Simulation summary

rhombohedral ordered Ga0.4Al0.6As (No. 160) by GFN1-xTB (tight binding) → atomic volume 23 Å3/atom
Na2NbAsO6 (R32) by MACE-MPA-0+D3(BJ) (machine-learned potential) → softest optical mode frequency at q = 0 (negative if unstable) -271.1 cm^-1
cubic TiRb4Se4 (No. 215) by PBEsol → Hill shear modulus 7.56 GPa, Young's modulus (Voigt–Reuss–Hill average) 19.47 GPa, elastic modulus C11 30.54 GPa, elastic modulus C12 7.66 GPa, elastic modulus C44 5.69 GPa
orthorhombic HfYC4 (No. 47), -0.5% (001) biaxial strain by PBEsol → cell length a 2.720 Å, length of lattice vector b 3.596 Å, unit-cell parameter c 6.129 Å, density 8.738 g/cm^3, mean NN distance 1.885 Å, min. Y–1NN distance 2.715 Å
trigonal Sn2NiCu (No. 164) by PBE → density 8.161 g/cm^3, mean NN distance 2.598 Å, cell length a 4.058 Å, unit-cell parameter c 5.132 Å, average of the 8 shortest interatomic distances from the Cu site 2.678 Å
TaW3Mo3 (Cm), +0.5% biaxial strain in the (001) plane by PBE → longest Mo–neighbour distance in the first coordination sphere 3.253 Å, strain perpendicular to the (001) plane -0.421 %
Janus SnSSe (No. 156), at a pressure of 1.5 GPa by PET-OMAD-S+D3(BJ) (machine-learned potential) → atomic volume 22 Å3/atom
hexagonal ordered W0.5Mo0.5S2 (No. 187), [1-100]–[0001] shear strain: +3.6% by GFN1-xTB (tight binding) (remark: doubtful: it relaxed to a cell whose proportions differ from the given one's by over 8%) → harmonic mean of the directional hole effective masses 0.720 mₑ, energy difference ΔE with respect to the unstrained lattice 0.625 meV per atom, shearing stress (τ) 0.305 GPa
ScAlN2 (R-3m) by rVV10 → enthalpy of formation -1.6 eV per atom
orthorhombic Cu2CsBr3 (No. 63), at a pressure of 2 GPa by PBEsol (remark: without LO-TO splitting) → highest optical phonon frequency at Γ 210 cm^-1
cubic antiperovskite SnSr3O, -3% uniaxial deformation along [110] by r2SCAN → softest optical mode frequency at q = 0 (negative if unstable) 76.79 cm^-1
orthorhombic GaAl3Sr (No. 67) by PBE → enthalpy of formation -0.3 eV per atom